Calculated properties

| Crystal | Symmetry | System | Theory | Remark | Result | experimental value |
|---|---|---|---|---|---|---|
| monoclinic Ti7NiSi8 | Cm | (100) in-plane biaxial strain of +0.8% | GGA-PBE | - | DOS near E_F (about ±0.4 eV) 0.541 states/eV per atom; energy difference ΔE with respect to the unstrained lattice 1.442 meV per atom; mean in-plane stress (negative in compression) 1.970 GPa | - |
| tetragonal Mg2GaVP4 | I-4 | (100) in-plane biaxial strain of +2% | GGA-PBEsol | - | mean atomic volume 22 Å³ per atom | - |
| tetragonal ordered Hf0.5Zr0.5N | P4/nmm | (001) in-plane biaxial strain of -2% | GGA-PBE | doubtful | energy difference ΔE with respect to the unstrained lattice 19.96 meV per atom | - |
| orthorhombic YSc2In2N5 | Cmcm | - | r²SCAN | - | E_form -1.2 eV atom⁻¹ | - |
| MoSeTe | - | sheet | HSEsol | - | calculated minimum direct energy gap 1.933 eV | - |
| AlTaO4 | Cmc21 | -0.75% biaxial strain in the (001) plane | GGA-PBEsol | - | a 3.591 angstrom; b lattice parameter 15.81 angstrom; c 4.978 angstrom; crystallographic density D_x 6.388 g cm⁻³; average nearest-neighbor distance 1.834 angstrom; shortest center-to-vertex distance in the Ta coordination polyhedron 1.815 angstrom | unstrained AlTaO4 (alumotantite, Pbcn): density = 7.47 g/cm³ |
| trigonal RuAl2 | P-3m1 | with the lattice vectors of CoAl2 | rVV10 | - | DOS near E_F (about ±0.2 eV) 0.625 states/eV per atom; average Fermi velocity 4.839 10⁵ m/s | - |
| trigonal LaYO3 (lanthanum yttrium oxide) | P-3m1 | (10-10) in-plane biaxial strain of +0.5% | GGA-PBEsol | - | lowest ω_opt(Γ) (< 0 if imaginary) 70.17 cm^-1 | - |